DFT results

Compound	Space group	Case	Functional	Remark	Result
RbCsAu$_{4}$AsP	F222	-	WC	-	calculated band gap 1.10 eV
Ge3Si3N8	P3	-	LAK	-	calculated widest DOS gap near the Fermi level E$_{F}$ 4.360 eV; calculated energy gap between occupied and unoccupied states 4.360 eV
α-germanium monotelluride	-	Be at the Ge position (BeGe), 1 out of 16	HSE	doubtful: it includes the strain energy of another functional's geometry	energy of substitution -0.06 eV
KCuH$_{2}$ (potassium copper hydride)	C2/m	-	GGA-PBEsol	-	unit-cell parameter a 11.05 Å; b 4.617 Å; c lattice constant 5.607 Å
Y$_{2}$Sn$_{3}$Sb (yttrium tin antimonide)	I4$_{1}$/amd	-	r²SCAN	-	unit-cell parameter a 4.342 Å; c lattice constant 33.98 Å
Y$_{2}$ZnMnO$_{6}$ (yttrium zinc manganese oxide)	C2/m	-	PBEsol+SOC	-	maximum local spin moment 2.701 Bohr magnetons; magnitude of the largest atomic orbital magnetic moment 0.022 Bohr magnetons
K$_{2}$LiScCl$_{6}$ (potassium lithium scandium chloride)	I4/m	(100) surface, d$_{slab}$ = 13.8 Å	MS0	-	calculated minimum direct band gap 4.042 eV
CrWB$_{8}$ (chromium tungsten boride)	Pmmm	-	r²SCAN	-	mean atomic volume 8.0 A^3/atom
BiSb3Se4Te2	Cm	-	PET-OMat-S+D3(BJ) (machine-learned potential)	-	E$_{form}$ -0.23 eV atom⁻¹
distrontium silicide (Sr$_{2}$Si)	Pnma	-	HSE06@PBE	-	calculated minimum direct band gap 0.807 eV
Ga2NP	Cm	neutral Ga vacancy (site 1 of 4), 32-atom cell, from the pure elements	PET-MAD-S 1.6 (machine-learned potential)	-	E$_{form}$ 2.66 eV
HfZr$_{2}$N (hafnium zirconium nitride)	Immm	(010) surface, d$_{slab}$ = 6.6 Å	HSE	doubtful: it includes the strain energy of another functional's geometry	surface energy per unit area 1.80 J/m^2
ordered Sn$_{0.1}$Si$_{0.9}$	I-4	neutral interstitial Sn (Sn$_{i}$), simulation box of 30 atoms	GGA-PBEsol	-	calculated energy gap between occupied and unoccupied states 0.000 eV
CsLaIn$_{2}$Br$_{6}$ (cesium lanthanum indium bromide)	R3	neutral La antisite on the In site (LaIn) (site 1 of 2), simulation box of 40 atoms	GGA-PBEsol	-	average outward displacement of the defect's nearest neighbors -0.234 Å; max. displacement of host atoms 0.444 Å
Sc$_{3}$GaO (scandium gallium oxide)	Cmcm	-	r²SCAN	-	ρ 4.399 g/cm3; mean nearest-neighbor separation 2.362 Å; unit-cell parameter a 3.357 Å; b 11.38 Å; c lattice constant 8.721 Å; average distance d$_{avg}$ from Sc to the 2 nearest atoms 2.248 Å
ordered GaTe$_{0.25}$Se$_{0.75}$	Pmn2$_{1}$	Al at the Ga position (AlGa) (site 3 of 4), 1 out of 16	r²SCAN+D3(BJ)	-	unit-cell parameter a 3.840 Å; c lattice constant 6.633 Å; average nearest-neighbor distance at the 4-coordinate dopant site 2.452 Å; ΔV/V (per-atom volumes) 0.066 %